Task: estimate the GGA-PBEsol result for a neutral missing Al atom (site 2 of 5) in tetragonal Al7CuY2 (P4mm) (30-atom cell).
Answer: density of states N(E) averaged over approximately E_F ± 0.4 eV 0.332 states/eV per atom

Task: estimate the GGA-PBEsol result for a neutral O interstitial defect in trigonal Bi2NiTi6 (P31m) (27-atom cell).
Answer: density of states N(E) averaged over approximately E_F ± 0.4 eV 0.920 states/eV per atom

Task: estimate the r²SCAN result for neutral antisite Al on the Hf sublattice in trigonal Al3CuAu2Hf3 (P31m) (27-atom cell).
Answer: density of states N(E) averaged over approximately E_F ± 0.4 eV 0.384 states/eV per atom

Task: estimate the r²SCAN result for Hf replacing Ta (next to 2 Nb, 2 Ta and 4 W) in monoclinic W5NbTa2 (P2/m) (12.5% Hf).
Answer: density of states N(E) averaged over approximately E_F ± 0.4 eV 0.592 states/eV per atom

Q: What does r2SCAN+D3(BJ) give for orthorhombic BiNiZr (Pmma)?
A: The density of states N(E) averaged over approximately E_F ± 0.4 eV is 0.613 states/eV per atom.

Q: What does vdW-DF-cx give for tetragonal Zn2Co2Cr (I4/mmm)?
A: The density of states N(E) averaged over approximately E_F ± 0.4 eV is 0.759 states/eV per atom.

Task: estimate the HSE result for SrCuGe3 (Fmm2).
Answer: density of states N(E) averaged over approximately E_F ± 0.4 eV 0.191 states/eV per atom

Q: What does GGA-PBEsol give for monoclinic Ga3Al3Ag2Ca2 (C2)?
A: The density of states N(E) averaged over approximately E_F ± 0.4 eV is 0.329 states/eV per atom and the energy of mixing ΔE_mix (reference states: CaAgGa3 and CaAgAl3, both in space group I4mm) is -36.31 meV atom⁻¹.

Q: What does r2SCAN+SOC give for hexagonal CuCo3LaC (P6/mmm)?
A: The density of states N(E) averaged over approximately E_F ± 0.4 eV is 0.708 states/eV per atom.

Task: estimate the HSE result for trigonal In2Ag2MgBa (P-3m1).
Answer: density of states N(E) averaged over approximately E_F ± 0.4 eV 0.416 states/eV per atom

Q: What does r2SCAN+D3(BJ) give for S replacing Te in tetragonal Sn3Te (P4/mmm) (1 in 8)?
A: The density of states N(E) averaged over approximately E_F ± 0.4 eV is 0.393 states/eV per atom.

Task: estimate the MS-B86bl result for Ti replacing Cr in hexagonal CrTaB4 (P6/mmm) (1 in 4).
Answer: density of states N(E) averaged over approximately E_F ± 0.4 eV 0.267 states/eV per atom, near-E_F spin polarization 8.76 %, net spin magnetization integrated over the cell 5.982 Bohr magnetons and largest local magnetic moment (spin contribution) 2.070 Bohr magnetons

Task: estimate the MS0 result for Hf substituting for Mo in Ti2MoPd (P4/mmm) (1 in 8).
Answer: density of states N(E) averaged over approximately E_F ± 0.4 eV 0.724 states/eV per atom

Q: What does GGA-PBEsol give for Zn substituting for W in W2B (I4/mcm) (1 in 16)?
A: The density of states N(E) averaged over approximately E_F ± 0.4 eV is 0.487 states/eV per atom.

Q: What does HSE give for a neutral O vacancy in Sc3CuO (Cmcm) (30-atom cell)?
A: The density of states N(E) averaged over approximately E_F ± 0.4 eV is 0.634 states/eV per atom.

Task: estimate the rVV10 result for delta-Sb2Te (remark: doubtful).
Answer: density of states N(E) averaged over approximately E_F ± 0.4 eV 0.161 states/eV per atom

Q: What does vdW-DF2 give for P replacing S (site 1 of 3) in trigonal InTi3S6 (P-3m1) (1 in 18)?
A: The density of states N(E) averaged over approximately E_F ± 0.4 eV is 0.360 states/eV per atom.

Task: estimate the r²SCAN result for U2MoWB8 (Amm2).
Answer: density of states N(E) averaged over approximately E_F ± 0.4 eV 0.495 states/eV per atom

Q: What does rev-vdW-DF2 give for tetragonal Ni2CaBaSi2 (P4mm)?
A: The density of states N(E) averaged over approximately E_F ± 0.4 eV is 0.707 states/eV per atom.

Q: What does SG4 give for Sn replacing In in monoclinic InPtF6 (C2/m) (1 in 4)?
A: The density of states N(E) averaged over approximately E_F ± 0.4 eV is 0.272 states/eV per atom.

Task: estimate the HSEsol result for a neutral Pt interstitial in Ca4Pt3 (R-3m) (28-atom cell).
Answer: density of states N(E) averaged over approximately E_F ± 0.4 eV 0.264 states/eV per atom

Q: What does HSE give for Ta replacing Hf in cubic InMn4Hf (F-43m) (1 in 4)?
A: The density of states N(E) averaged over approximately E_F ± 0.4 eV is 0.388 states/eV per atom, the near-E_F spin polarization is -38.30 %, the net spin magnetization integrated over the cell is 58.26 Bohr magnetons and the largest local magnetic moment (spin contribution) is 4.134 Bohr magnetons.

Task: estimate the GGA-PBEsol result for rhombohedral Pd2LaMg (R-3m).
Answer: density of states N(E) averaged over approximately E_F ± 0.4 eV 0.473 states/eV per atom

Q: What does rev-vdW-DF2 give for Ba6RhSb2 (P31m)?
A: The density of states N(E) averaged over approximately E_F ± 0.4 eV is 0.777 states/eV per atom.